crystal; symmetry; case; theory; remark; isotropic ¹⁴N hfcc [MHz]; axial part b of the ¹⁴N hyperfine interaction (A∥ = a_iso + 2b) [MHz]; e²Qq/h (¹⁴N) [MHz]; net unpaired spin inside the atomic Voronoi polyhedron [electrons]
beta-Si3N4; P63/m; C on N's site next to a vacancy of N, charge +1, spin 1/2, on the N site with 3 Si at a mean 1.74 Å and the N site with 3 Si at a mean 1.74 Å, about C1 symmetry, nucleus: N with 3 Si at 1.73 to 1.74 Å, 2.89 Å from the atom with the most spin; DD-PBE0 on HSE06 geometries; this charge is never the stable one; 4.34; 1.14; -2.29; 0.020